Computed values

With PBE, we obtain for rhombohedral BaTiO3 [R3m] (at 12 GPa) a calculated E_g (direct) of 2.178 eV. Experiment gives BaTiO3 (tetragonal, P4mm) at ambient pressure a smallest direct gap of 3.13 eV (single crystal, 298 K, from k^2 extrapolation, optical absorption edge).

With HSE06@PBE, we obtain for Li2TaNbS6 [R3, No. 146] a calculated E_g (direct) of 1.826 eV.